[rev-vdW-DF2] BF2 adsorbed on Rh(100): shortest bond from adsorbate B to surface Rh = 2.22 Å, F-B bond length within the adsorbate = 1.35 Å